## cubic In₂O₃, vanadium atom occupying an In lattice site, Wyckoff 24d, CN = 6 (O), d_avg = 2.19 Å, optimal growth conditions for incorporation, μ_V = μ_V(element) + (-2.06 eV), μ_In = μ_In(element) + (-0.02 eV)
r2SCAN with HSE06 band edges results
remark: not checked against measurements
defect formation energy ΔHD,q (q = +2, EF = EV): -4.27 eV
formation energy for EF in the middle of the band gap: -1.67 eV

## t-ZrO₂, Moᵢ defect, growth conditions chosen to minimise the dopant's formation energy, Mo chemical potential 0 eV referenced to the element
r2SCAN with HSE06 band edges results
remark: a lower state may be missing; an unsure finite-size correction; not checked against measurements
defect formation energy ΔHD,q (q = +6, EF = EV): -13.22 eV
defect formation energy ΔHD,q (q = +4, EF = EV): -8.49 eV
defect formation energy ΔHD,q (q = +3, EF = EV): -6.09 eV

## rutile SnO2 (P42/mnm), Br on O's site, in the growth that favours it most, with chemical potentials relative to the elements of -1.25 eV for Br and -2.81 eV for O
r2SCAN with HSE06 band edges results
remark: not converged with the cell's size; not checked against measurements
defect formation energy ΔHD,q (q = +1, EF = EV): 1.24 eV
formation energy for EF in the middle of the band gap: 2.67 eV

## cubic GaAs, S_As defect, at the chemical-potential limit giving the lowest formation energy, Δμ(S) = -1.55 eV, Δμ(As) = -0.9 eV (elemental references)
r2SCAN with HSE06 band edges results
remark: not checked against measurements
defect formation energy ΔHD,q (q = +1, EF = EV): -0.17 eV
formation energy for EF in the middle of the band gap: 0.51 eV